Calculated properties

HSE06 run on Cr1 Hg1 O8 Se2 (space group C2/m) finished: calculated VBM–CBM gap = 1.16 eV
r2SCAN+rVV10 run on Br8 Cs1 Ga2 Rb1 (space group R-3) finished: splitting of the top two valence bands = 0.00 eV